First-principles data

amorphous Al2O3 with 7.2 F per nm², reaction Al* + 3 F* + 3 Ga(NMe2)3(g) → Al vacancy + Al(NMe2)3(g) + 3 GaF(NMe2)2(g) at a top Al atom (originally bonded to 2 O and 2 F), 1.11 nm² cell; HSE06-D3(BJ)//r2SCAN+rVV10 (remark: r2SCAN+rVV10 missed its lab check on which materials etch; one patch of a glass that a learned potential made; the surface is metastable, as it has a lower form); energy of the overall reaction per atom removed 4.14 eV
N1 Ti1 [No. 225], open step along [11-2] on the N-terminated (111) surface, unreconstructed, one layer high, from the vicinal (375) surface with terraces 7.4 Å wide, second lowest-energy edge termination in PBEsol at midway chemical potentials, whose least coordinated atom is N with 2 neighbours, stoichiometric, mean over the N atoms with 3 neighbours within 2.53 Å; PBEsol; displacement u_⊥ from the bulk lattice site (normal to the vicinal plane, positive outwards) -0.17 Å; average bond length change relative to bulk -9.4 %
the reaction SiHI* → SiI* + H* on Ni/Si-terminated NiSi(010) (axes b < a < c); rev-vdW-DF2 (remark: not checked against measurements); reaction energy with each species adsorbed separately -0.27 eV
a-InGaZnO4 (low density, 4.75 g/cc), O atom (bonded to 1 Ga and 2 Zn; 3.89 Å from the defect) at interstitial H (charge -1; as a hydroxyl; nearest metals Ga at 2.4 Å, Ga at 2.5 Å, Zn at 2.5 Å, Zn at 3.2 Å and In at 3.4 Å); LAK on r2SCAN geometries (remark: such values missed their lab check; a learned potential made the glass; metals trap two of the electrons, and in HSE06 such forms are almost never as stable as charge +1; includes a lasting rearrangement of the glass; the sign means little, as η is near 1); ¹⁷O QCC (C_Q) 3.64 MHz
single gas-phase pair of neutral Zr and Mo atoms, lowest state found, V(r)/(Z_1Z_2e²/4πε_0r); scalar-relativistic r2SCAN (remark: not checked against measurements; r2SCAN's free Zr atom has a configuration that isn't the lowest in CCSD(T)); interatomic screening function at 1 Å separation 0.00760; interatomic screening function at 1.1 Å separation 0.00503; interatomic screening function at 1.2 Å separation 0.00328; interatomic screening function at 1.3 Å separation 0.00208; interatomic screening function at 1.4 Å separation 0.00125; interatomic screening function at 1.5 Å separation 0.000684
vapor-phase conversion of MoOF4 and Al(CH3)2Cl into MoOClF3 and Al(CH3)2F by exchange of ligands; PW6B95-D3(BJ)//ωB97X-D3(BJ) (remark: not checked against measurements); ΔH_r(T = 298 K) -8.5 kJ/mol
zirconium-alloyed rutile TiO2 containing 1 Zr in place of Ti per 16 formula units, stress-free, space group Fmm2, the ideal rutile cell's axes a ≤ b, single domain at 0 K and fixed strain; PBEsol (remark: the same calculation in r2SCAN+rVV10 missed its lab check; a very soft mode makes the permittivity uncertain along one axis; functionals disagree over twofold along one direction; functionals disagree on whether it's polar; the cell is polar, so this may be a frozen ferroelectric's response; undoped rutile TiO2 comes out much too soft); avg. static dielectric constant κ 580; zero-frequency relative permittivity along a 640; static permittivity ε_b 640; static permittivity ε_c 458
Al1 Rh1 [No. 221], suspended (110)-oriented film, 1.05 nm in thickness,, 5 atomic planes, ordered array of 8 O adatoms per nm² on the upper surface; RPBE on rescaled r2SCAN geometries (remark: not checked against measurements); adsorption energy per O atom relative to ½ O2 (negative = bound, no ZPE) -2.70 eV